At the r2SCAN+U level, Ce4ThO9 [I-4] shows a ħω_p of 0.21 eV, an RMS Fermi velocity of 0.12 ×10⁵ m/s, a product of electrical resistivity ρ and carrier mean free path λ of 151 ×10⁻¹⁶ Ω m², a minimum plasma frequency of 0.19 eV, a largest principal plasma frequency of 0.22 eV and a ρλ product along the best axis of 146 ×10⁻¹⁶ Ω m².
According to DFT (r2SCAN), orthorhombic CaLaNi [Cmcm] has a calculated E_gap of 0.00 eV.